{"formula": "Si(111) with one H on every top Si atom and 5.2 per nm² of further H added", "case": "recoil ejection of H from the surface, kick along the outward normal to the H atom, which has 1 H-Si bond to the surface and is outermost, 1.15 nm² cell at 0 K, one trajectory after a recoil of 4.29 eV", "xc": "r2SCAN molecular dynamics", "ΔE_pot(t = 1.92 fs) [eV]": 0.54, "ΔE_pot(t = 4.08 fs) [eV]": 1.70, "ΔE_pot(t = 6.82 fs) [eV]": 2.79, "ΔE_pot(t = 11.21 fs) [eV]": 3.40, "ΔE_pot(t = 20.06 fs) [eV]": 3.83}
{"formula": "OH-covered amorphous HfO2 (6.7 nm⁻²) whose OH was then replaced by Br at 1.7 nm⁻²", "case": "recoil ejection of HfBr from the surface, kick along the outward normal to the group HfBr as a whole, which has 5 Hf-O bonds to the surface and whose Hf lies 2.58 Å below the highest atom, 1.19 nm² cell at 0 K, one trajectory after a recoil of 16.45 eV", "xc": "r2SCAN molecular dynamics", "remark": "may be off, as the trajectory didn't conserve energy well; a learned potential made the glass", "ΔE_pot(t = 172.28 fs) [eV]": 11.69, "ΔE_pot(t = 223.28 fs) [eV]": 12.77, "ΔE_pot(t = 271.28 fs) [eV]": 11.96, "ΔE_pot(t = 323.1 fs) [eV]": 13.15}